DFT results

compound & symmetry & system & theory & remark & result \\
\hline
Ru3Mo2W & No. 187 & - & PET-OMat-S (machine-learned potential) & without LO-TO splitting & highest zone-center phonon 211 cm⁻¹ \\
SnPd2Ni2Ag & No. 44 & - & DFT (r2SCAN) & - & mean distance from Pd to its 6 nearest neighbours 2.592 Å \\
ZrV2O7 & Pa-3 & Fe substituting for Zr, 1 in 4 & DFT (r2SCAN) & - & net spin moment of the cell 4 μB; largest spin moment on one atom 3.242 μB \\
A15 IrMo3 & - & Sc substitutional on Ir (Sc_Ir), on 1 of 8 sublattice sites & DFT (PBEsol) & - & density of states within about 0.4 eV of the Fermi level 1.008 states/eV per atom \\
Nb10Ta5ScC8 & No. 8 & large pair separation & DFT (r2SCAN) & - & shortest distance between the two Sc atoms 5.897 Å \\
PdCrAs & No. 62 & (010) slab, 7.5 Å thick film & DFT (r2SCAN) & - & density of states within about 0.2 eV of the Fermi level 0.519 states/eV per atom; spin polarisation near the Fermi level 17.66 %; largest spin moment on one atom 3.603 μB \\
Sn6AuNi & No. 12 & - & DFT-LDA & - & volume 25.0 Å³ per atom \\
NiZn3O4 & No. 65 & - & DFT-LDA & not the ground state; doubtful: it includes the strain energy of another functional's geometry & formation energy -1.31 eV per atom \\